Simulation summary

Within DFT-HSE06, a neutral vacant Pd site (Va$_{Pd}$) in tetragonal Y$_5$PdCu$_4$ (P4/mmm) (40-atom cell) is found to have a density of electronic states g(E) within roughly 0.4 eV on either side of the Fermi level of 0.564 states/eV per atom. Within PET-MAD-S 1.6+D3(BJ) (machine-learned potential), a neutral Se vacancy (site 3 of 6) in RaGa2SiSe6 (P1) (30-atom cell, from the pure elements) is found to have an energy of formation of 2.3 eV. Within DFT (LDA), a neutral vacant Sn site (Va$_{Sn}$) in tetragonal Na$_2$MnSnSe$_4$ (I$\bar{4}$) (32-atom cell, from the pure elements) (remark: doubtful: it includes the strain energy of another functional's geometry) is found to have an energy of formation of 2.9 eV. An In substitutional on Al (In$_{Al}$) in rhombohedral BaSrPdAl (R3m) (1 in 7) was studied in r²SCAN+rVV10, where its density of electronic states g(E) within roughly 0.4 eV on either side of the Fermi level equals 0.860 states/eV per atom. Within DFT-r2SCAN, the (0 1 0) face of monoclinic CaMg$_3$Zn (P2$_1$/m) (4.3 Å film) is found to have a work function Φ of 3.1 eV. The (100) surface of CaAg2Ge2 (I4/mmm) (8.6 Å film) was studied in r²SCAN+rVV10 (remark: doubtful: it includes the strain energy of another functional's geometry), where its surface energy σ equals 1.2 J m-2. Within DFT-HSE06, a (100) film of Mg3Si2 (about 8 Å thick, with Zn for the outermost Mg) is found to have a density of electronic states g(E) within roughly 0.2 eV on either side of the Fermi level of 0.220 states/eV per atom. The (0 1 0) face of monoclinic Zr$_2$S$_3$ (C2/m) (16.1 Å film) was studied in DFT-PBEsol, where its surface energy σ equals 0.8 J m-2. Within EAM (force field), monoclinic Fe$_5$Pt$_5$Pd$_2$ (C2/m) is found to have an incompressibility of 214 GPa. Within DFT-PBEsol, a Ga substitutional on Si (Ga$_{Si}$) in orthorhombic SiO$_2$ (Pnnm) (1 in 16) is found to have a M$_{tot}$ per cell of 1 μ_B and a largest local magnetic moment (spin contribution) of 0.162 μ_B. The (11-20) surface of Ti2SnO6 (P-31m) (10.0 Å film) was studied in DFT-r2SCAN, where its surface energy σ equals 1.2 J m-2. Within PBEsol+D3(BJ), neutral Ge on the Sn site (Ge$_{Sn}$) in orthorhombic GeSiCSn (I2$_1$2$_1$2$_1$) (32-atom cell, from the pure elements) (remark: doubtful: it includes the strain energy of another functional's geometry) is found to have an energy of formation of -0.1 eV. A two-dimensional (2D) nanosheet of monoclinic HfS2Se2Ta (Cm, no. 8) (number of layers: 2) was studied in optB88-vdW (remark: doubtful), where its work function Φ equals 5.1 eV. Within r²SCAN+SOC, a Br substitutional on N (Br$_{N}$) in orthorhombic Ge$_2$N$_2$O (Cmc2$_1$) (1 in 16) is found to have a substitution energy of 4.2 eV. hexagonal SrMgSi$_4$ (P6/mmm) was studied in DFT-r2SCAN, where its density of electronic states g(E) within roughly 0.4 eV on either side of the Fermi level equals 0.416 states/eV per atom. Cl on the O site (ClO) (site 4 of 6) in monoclinic Ca2LaO6Ru (Pc, no. 7) (substituted fraction x = 1/24) was studied in DFT-PBEsol (remark: not the ground state), where its M$_{tot}$ per cell equals 11 μ_B and its largest local magnetic moment (spin contribution) equals 1.576 μ_B.